potassium cadmium antimonide KCdSb (P4/nmm) | r2SCAN | theoretical density: 4.70 g/cm^3 | E_compound − E_competing phases: -78 meV per atom | cohesion energy: 2.02 eV per atom
NiZr4S8 (P3m1) | r2SCAN | theoretical density: 4.16 g/cm^3 | E_compound − E_competing phases: 23 meV per atom | cohesion energy: 5.58 eV per atom | D(EF): 0.18 per eV per atom
spinel Ag2MoO4 | r²SCAN+rVV10 | theoretical density: 6.32 g/cm^3 | E_compound − E_competing phases: -17 meV per atom | cohesion energy: 4.72 eV per atom; vs measured: density 6.18 g/cm³ (cubic, 298 K)
GaSeBr (P21/c) | r²SCAN+rVV10 | theoretical density: 4.58 g/cm^3 | E_compound − E_competing phases: 6 meV per atom | cohesion energy: 3.23 eV per atom; vs measured: GaSeBr (phase not stated): density 3.96 g/cm³